We ran scalar-relativistic Hartree-Fock on an isolated pair of neutral Lu atoms (lowest electronic state found, relative to the separate atoms) (remark: not checked against measurements) and found that its interatomic potential at 0.9 Å is 429.3 eV, its interatomic potential at 1 Å is 258.8 eV, its interatomic potential at 1.1 Å is 161.1 eV, its interatomic potential at 1.2 Å is 103.3 eV, its interatomic potential at 1.3 Å is 67.89 eV and its interatomic potential at 1.4 Å is 45.61 eV.